First-principles data

compound	case	functional	remark	result
amorphous HfO2 surface with an OH density of 6.7 nm⁻²	reaction [CH3S]* + Hf(NMe2)4 → NMe2* + [CH3S]Hf(NMe2)3 (Hf(NMe2)4 = tetrakis(dimethylamido)hafnium) at a full inhibitor layer of methanethiol (bound by MeSH + OH* → CH3S* + H2O; 3.3 per nm²), less one molecule per cell,, A = 1.19 nm², P = 10 Pa	transition-state theory on rev-vdW-DF2//r²SCAN+rVV10	not checked against measurements; from a constrained structure, not a true saddle; one patch of a glass that a learned potential made; the products lie above the transition state; with estimated vibrations	log10 k_fwd (k_fwd in s⁻¹, adsorbed reactant) at 250 °C 6.6
clean Ru(0001) surface	reaction MoO2Cl2 → MoOCl2* + O* at a full inhibitor layer of bis(dimethylamino)dimethylsilane (bound by SiMe2(NMe2)2 → SiC6H17N2* + ½ H2; 1.9 per nm²), A = 1.57 nm², P = 10 Pa	transition-state theory on rev-vdW-DF2//r²SCAN+rVV10	not checked against measurements; from a constrained structure, not a true saddle; the adsorbed precursor is ionized, so this holds only at about one per cell; the inhibitors move aside, over an unknown barrier; the rate leaves out the wait in a deeper state, so may be far too fast; the top may be a constrained point on the way into the layer; with estimated vibrations	log10 k_fwd (k_fwd in s⁻¹, adsorbed reactant) at 400 °C 10.4
amorphous Al2O3 surface with an OH density of 7.2 nm⁻²	reaction [C5H7O2]* + MoOF4 → F* + [C5H7O2]MoOF3* at a full inhibitor layer of acetylacetone (enol) (bound by Hacac + OH* → C5H7O2* + H2O; 3.6 per nm²), less one molecule per cell,, A = 1.11 nm², P = 10 Pa	transition-state theory on HSE06-D3(BJ)//r²SCAN+rVV10	not checked against measurements; one patch of a glass that a learned potential made; the slab has a lower form; with estimated vibrations	log10 k_fwd (k_fwd in s⁻¹, adsorbed reactant) at 400 °C -1.9
Cl-terminated Si(100)-(2×1), one Cl per surface dimer atom	reaction BuSH → SBu* + H* (by S-H scission, opening one of the surface's Si-Si bonds; BuSH = butanethiol), A = 1.18 nm², P = 10 Pa	transition-state theory on rev-vdW-DF2//r²SCAN+rVV10	this method missed its lab check on sticking probabilities; with estimated vibrations	log10 k_fwd (k_fwd in s⁻¹, adsorbed reactant) at 250 °C -2.3